## GeMgN2 in #156
PBE+D3(BJ) results
remark: doubtful: the gap is so narrow that the bands may be inverted
effective mass of electrons: 0.11 m₀

## AlB3P4 in #215, [111] axis strained uniaxially by +1.5%
GFN1-xTB (tight binding) results
directionally averaged hole effective mass (harmonic mean): 0.160 m₀
energy difference ΔE with respect to the unstrained lattice: 2.117 meV/atom
uniaxial stress (+ tensile, − compressive): 3.128 GPa

## Ba2O6RuTi in #225
r2SCAN results
E_f: -2.74 eV atom⁻¹

## ordered Zr0.5Ti0.5Se2 in #123
PBEsol results
ρ_calc: 5.808 g/cm3
mean NN distance: 2.745 Å
unit cell dimension a: 4.504 Å
c-axis length: 6.411 Å
average distance from the Ti site to its 8 nearest neighbors: 2.736 Å